formula	space group	theory	remark	result
Co3CuAl4	P4/mmm	WC	doubtful: it includes the strain energy of another functional's geometry	E_f -0.52 eV/atom
Br5Cs2In	#123	PET-OMat-S (machine-learned potential)	-	C44 2.13 GPa; Poisson's ratio (Voigt–Reuss–Hill average) 0.308; polycrystalline P-wave velocity 1.917 km s⁻¹; polycrystalline shear wave velocity 1.010 km s⁻¹; Debye temperature derived from elastic moduli 95.23 K